Computed values

W6Fe7 (space group R-3m) / r2SCAN / E_f 0.13 eV atom⁻¹